Calculations on the (v_O + N_O) complex in α-Al2O3 in R-3c (lowest-energy structure on the migration pathway) with DFT-PBEsol (remark: a rival form or path lies close; not checked against measurements) yield a lowest principal elastic dipole moment at charge +1 and E_F = E_v (positive sign: defect expands the lattice) of 0.7 eV, an intermediate principal value of the elastic dipole tensor (positive = expansive) for charge state +1, Fermi level at the VBM of 6.2 eV and a largest principal elastic dipole component, q = +1, Fermi level referenced to and set at the VBM (positive sign for lattice dilation) of 13.2 eV.

Calculations on one impact of a neutral 5 eV Cl atom on clean Cu(111) surface (normally incident on a substrate at 0 K, aimed 0.1 Å off the outermost copper atom, along a line 0.10 Å from top-layer copper and 1.36 Å from copper 2.1 Å beneath the top, depths from the outermost substrate atom, negative on the vacuum side) with r²SCAN molecular dynamics (remark: the total energy wasn't well conserved; one trajectory, not a mean) yield a PE gain (t = 102.3 fs) of 1.69 eV, a PE gain (t = 142.5 fs) of 1.79 eV, a PE gain (t = 172.9 fs) of 0.26 eV, a PE gain (t = 198.4 fs) of -0.44 eV, a PE gain (t = 242.8 fs) of 0.55 eV and a PE gain (t = 283 fs) of -0.14 eV.

Calculations on the gas-phase reaction InMeF2 → InMeF + F with r²SCAN-D4//PBE0-D3(BJ) (remark: not checked against measurements) yield a bond dissociation enthalpy (BDE) at 298 K of 458.2 kJ/mol.

Calculations on gaseous ScPhCl2 with PBE0-D3(BJ) yield a Sc-C bond length (central atom to ligand) of 2.095 Å, a Sc-Cl bond length (central atom to ligand) of 2.295 Å, an IAO partial charge of the central Sc atom of 1.29 e and a Bader partial charge on the Sc centre of 1.95 e.

With CCSD(T)//PBE0-D3(BJ), we obtain for the gas-phase reaction LaCp2(vinyl) → LaCp2 + vinyl (remark: not checked against measurements; a large T1 diagnostic) a bond dissociation enthalpy (BDE) at 298 K of 334.0 kJ/mol.

Calculations on the reaction Rh(MeCp)(chd)* + O* → Rh(cyclo[C(CH2)CHCHCHCH])(chd)* + OH* on Rh(111) (chd: 1,3-cyclohexadiene) with r²SCAN+rVV10//rev-vdW-DF2 (remark: this method puts whole depositions too far uphill; the slab's lower magnetic state isn't used) yield a surface reaction energy ΔE, each adsorbate in its own cell of -2.26 eV.

Calculations on (50-52)[1-210] symmetric tilt grain boundary in hcp Ru with DFT-PBEsol (remark: the same calculation in r2SCAN missed its lab check) yield a γ_GB of 1.781 J/m².

Calculations on the reaction OH* + MeSO3H → O3SMe* + H2O (surface group's replacement) on α-cristobalite SiO2(101) with 4.9 single silanols per nm² (1.63 nm² cell) with r²SCAN+rVV10 (remark: not checked against measurements) yield a binding energy before reaction (negative if bound) of -1.03 eV, a ΔE_rxn from the separated reactants to the separated products of -0.27 eV, a reaction energy at the most stable site found, from separated reactants to separated products of -0.33 eV, a reaction energy ΔE, separated reactants → adsorbed products (before desorption) of -0.83 eV and a desorption energy of the gaseous product of 0.55 eV.

Calculations on the elementary step CH4* → CH3* + H* at the Al/Ir-terminated (110) surface of IrAl with harmonic transition-state theory on RPBE//rev-vdW-DF2 yield a base-10 logarithm of the forward reaction rate constant in s⁻¹ at 200 °C of 1.8, a base-10 logarithm of the forward reaction rate constant in s⁻¹ at 300 °C of 3.3, a base-10 logarithm of the forward reaction rate constant in s⁻¹ at 400 °C of 4.4, a log10 of the site-normalized backward rate constant in s⁻¹ at unit coverages, 300 °C of 6.1 and a log10 γ at 300 °C, γ = reaction probability per gas-surface collision of -9.9.

Calculations on gaseous SiF2(OtBu) (name: (tert-butoxo)difluorosilicon) with binary-encounter-Bethe (BEB) theory on Hartree-Fock orbitals with an ωB97M-V threshold (remark: not checked against measurements) yield a total ionisation cross section σ_ion for 70 eV electrons of 14.9 Å², a total ionisation cross section σ_ion for 100 eV electrons of 15.1 Å², a total ionisation cross section σ_ion for 200 eV electrons of 12.7 Å², a total ionisation cross section σ_ion for 500 eV electrons of 7.79 Å² and a total ionisation cross section σ_ion for 1000 eV electrons of 4.81 Å².

Calculations on the reaction [C5H14NSi]* + SiH2I2 → I* + [C5H14NSi]SiH2I* at a full inhibitor layer of (dimethylamino)trimethylsilane (bound by SiMe3(NMe2) → SiC5H14N* + ½ H2; 2.0 per nm²) on bare W(110) (1.48 nm² cell, gas at 10 Pa) with transition-state theory on r²SCAN+rVV10 (remark: not checked against measurements; a product has no bond to the surface, and might desorb; other bonds change too; with estimated vibrations) yield a log10 of the net turnover frequency in s⁻¹ at 250 °C, neglecting competing reactions of -3.7, a log10 of the net turnover frequency in s⁻¹ at 400 °C, neglecting competing reactions of -2.9 and a log10 of the net turnover frequency in s⁻¹ at 550 °C, neglecting competing reactions of -2.4.

Calculations on the reaction O-H* + MoOF4 → O-MoOF3* + HF on amorphous TiO2 with 4.1 OH per nm² (1.46 nm² cell) with rev-vdW-DF2//r²SCAN+rVV10 (remark: not checked against measurements; one patch of a glass that a learned potential made) yield an E(adsorbed products) − E(separated reactants) of -0.72 eV, a ΔE_rxn (separated reactants → separated products) of -0.29 eV, a reaction energy between isolated reactants and isolated products, surface annealed of -0.32 eV and a desorption energy of the gaseous by-product of 0.42 eV.

With DFT-r2SCAN, we obtain for the (v_Al + Mg_Al) complex in face-centered cubic Al (lowest-energy structure on the migration pathway) (remark: a rival form or path lies close; the same calculation in PBEsol missed its lab check) a relaxation volume of 1.2 Å3.

Calculations on the point defect S_O in ZrHfO4 in Pc (polar orthorhombic phase, alternating Hf/Zr (001) layers, charge state 0, O site coordinated by 2 Hf (2.04–2.14 Å) and 1 Zr (2.17 Å)) with DFT-r2SCAN (remark: such values missed their lab check, which had only other elements; the frozen core may make Hf's shifts 10 to 20% too large) yield an initial-state Hf 4f ΔBE referenced to the defect-free host (1 atom, distance to defect center 2.4 Å, algebraic minimum over 2 nonequivalent sites at that distance) of -0.25 eV and a Hf 4f BE(defective) − BE(pristine), initial state only, single atom, higher-valued of 2 kinds of site at 2.4 Å from the defect centre of -0.14 eV.

With r²SCAN + harmonic transition-state theory, we obtain for an extra B atom in amorphous MoN (mean over cells, no tunneling) (remark: not checked against measurements; the chain of hops may not join up in DFT; for H in metallic glasses such barriers are mostly above the measured ones; a learned potential made the glass; may be off by several orders of magnitude) a log₁₀(D/m² s⁻¹) at 25 °C of -52.2, a log₁₀(D/m² s⁻¹) at 100 °C of -43.0 and a log₁₀(D/m² s⁻¹) at 400 °C of -26.8.

With rev-vdW-DF2, we obtain for SiBr3I* → SiBr3* + I* on the Si-terminated C54-TiSi2(111) surface a r(Si···I) of the scissile bond in the transition structure of 2.72 Å, a modulus of the imaginary harmonic frequency of the transition structure on a rigid slab of 51 cm^-1, a net adsorbate charge at the transition state from Bader analysis of -0.30 e and a zero-point energy contribution to the forward activation barrier of -0.02 eV.